First-principles data

According to r²SCAN, orthorhombic Au₅PtPd₆ (Cmmm) has a states at Fermi level with spin-orbit coupling of 0.87 per eV per atom. According to r²SCAN, Ba2AuGe (Cmcm) has a states at Fermi level with spin-orbit coupling of 0.57 per eV per atom. At the r²SCAN level, orthorhombic Ir₂CoCa₂ (Immm) shows a states at Fermi level with spin-orbit coupling of 0.40 per eV per atom and a cohesive energy with spin-orbit coupling of 4.67 eV/atom. At the r²SCAN level, ZrIrPtCu (Pmmm) shows a states at Fermi level with spin-orbit coupling of 0.21 per eV per atom and a cohesive energy with spin-orbit coupling of 5.99 eV/atom. According to r²SCAN, tetragonal Ir₄RhNb₅ (P4/mmm) has a states at Fermi level with spin-orbit coupling of 0.79 per eV per atom and a cohesive energy with spin-orbit coupling of 6.82 eV/atom. At the r²SCAN level, Ce2Re2Si2C (C2/m) shows a states at Fermi level with spin-orbit coupling of 0.81 per eV per atom. According to r2SCAN+rVV10, monoclinic NpRhKSe₃ (P2₁/m) has a states at Fermi level with spin-orbit coupling of 0.37 per eV per atom. According to r²SCAN, monoclinic Ga₂Pt₂Ni₅ (C2/m) has a states at Fermi level with spin-orbit coupling of 0.87 per eV per atom. At the r²SCAN level, orthorhombic SnSc₆S₄ (Cmcm) shows a states at Fermi level with spin-orbit coupling of 0.53 per eV per atom. At the r²SCAN level, orthorhombic Au₃Ag₂Ba₈ (Cmmm) shows a states at Fermi level with spin-orbit coupling of 0.86 per eV per atom. At the r²SCAN level, orthorhombic Sn₆Fe₄Sr (Fmm2) shows a states at Fermi level with spin-orbit coupling of 0.42 per eV per atom. According to r²SCAN, tetragonal Ir₃RhCa₂Sb₄ (P-4m2) has a states at Fermi level with spin-orbit coupling of 0.42 per eV per atom. At the r²SCAN level, tetragonal AuAg₆Pt (P4/mmm) shows a states at Fermi level with spin-orbit coupling of 0.22 per eV per atom. At the r2SCAN+rVV10 level, tetragonal PtLa₅Te₄ (I4/mmm) shows a states at Fermi level with spin-orbit coupling of 0.70 per eV per atom. According to r2SCAN+rVV10, orthorhombic Bi₂AlY₅ (Pnma) has a states at Fermi level with spin-orbit coupling of 0.48 per eV per atom. According to r²SCAN, CaPt3As (P4/nmm) has a states at Fermi level with spin-orbit coupling of 0.55 per eV per atom. According to r²SCAN, rhombohedral BiSc₂As (R-3m) has a states at Fermi level with spin-orbit coupling of 0.21 per eV per atom. At the r²SCAN level, triclinic IrAgAc₂O₈ (P-1) shows a states at Fermi level with spin-orbit coupling of 0.10 per eV per atom. At the r²SCAN level, monoclinic Zn₂Au₆Mn (C2/c) shows a states at Fermi level with spin-orbit coupling of 0.23 per eV per atom. At the r²SCAN level, orthorhombic In₃Ir₂Ti₂Hf (Amm2) shows a states at Fermi level with spin-orbit coupling of 0.23 per eV per atom. According to r2SCAN+rVV10, CaHfSe3 (P63/mmc) has a states at Fermi level with spin-orbit coupling of 0.05 per eV per atom. At the r²SCAN level, La3Pt8Sn3 (C2/m) shows a states at Fermi level with spin-orbit coupling of 0.41 per eV per atom. According to r²SCAN, tetragonal Pd₅MgSb (P4/mmm) has a states at Fermi level with spin-orbit coupling of 0.25 per eV per atom. At the r²SCAN level, orthorhombic IrRuNiNb (Pmmm) shows a states at Fermi level with spin-orbit coupling of 0.56 per eV per atom and a cohesive energy with spin-orbit coupling of 6.25 eV/atom.